1. V2Pb intermetallic (space group I4/mmm): DFT-LDA (remark: doubtful: it includes the strain energy of another functional's geometry) energy of formation 0.21 eV per atom
2. ZnPbO3 (zinc lead oxide) (space group R32): HSEsol volume 11.9 Å³ per atom
3. trirutile zinc tantalate, +1.5% (100) biaxial strain: DFT (PBEsol) onset of strong absorption (10 per μm) 3.422 eV, reflectance at 589 nm 19.68 %, refractive index at 589 nm 2.595, extinction coefficient at 589 nm 0.000, refractive index at 193 nm 1.597
4. Sn3CoNi12 (space group P4/mmm): SevenNet-0 (machine-learned potential) volume 12.4 Å³ per atom
5. NbV2P (niobium vanadium phosphide) (space group Cmcm): PET-OMat-S (machine-learned potential) (remark: without LO-TO splitting) top optical phonon 453 cm⁻¹
6. Zr2Sn3Se10 (zirconium tin selenide) (space group C2/m), uniaxial strain ε = -1.6% along [010]: r²SCAN+D3(BJ) computed band gap 0.58 eV
7. NiAgPd2In2 intermetallic (space group P3m1), +1% (11-20) biaxial strain: optB86b-vdW density of states within about 0.2 eV of the Fermi level 0.451 states/eV per atom
8. chlorine azide (space group Cmc21): TASK (remark: doubtful) hole mass (harmonic mean over directions) 7.154 m_e
9. Y2C3 (space group I-43d), +2.4% uniaxial strain along [001]: r2SCAN meta-GGA density 4.997 g/cm³, mean distance to the nearest neighbour 1.797 Å, shortest distance from C to its first shell of neighbours 1.329 Å, longest distance from C to its first shell of neighbours 1.341 Å, mean transverse strain -0.437 % [measured: Y2C3 (Pu2C3 type, I-43d): density 5.09 g/cm³ (X-ray density; prepared at 70 kbar, 1300 C, X-ray diffraction)]
10. SrAuNiBiSb (space group P4/nmm): r2SCAN meta-GGA (remark: doubtful: two programs disagree under PBEsol) refractive index at 589 nm 2.428
11. HgMgCd4Se4Te2 (space group Pmm2), pressurized to 6 GPa: r²SCAN0+SOC volume 27.3 Å³ per atom
12. FeCoAl2 intermetallic (space group I41/amd): DFT (PBEsol) magnetocrystalline anisotropy (positive for an easy axis) -0.007 meV/atom, magnetocrystalline anisotropy per volume (positive for an easy axis) -0.099 MJ/m³, orbital moment of the most magnetic element 0.028 μB, energy relative to the P4/mmm order with 33% unlike pairs -1.952 meV/atom, Poisson's ratio (Hill average) 0.246, longitudinal speed of sound in a polycrystal 7.531 km/s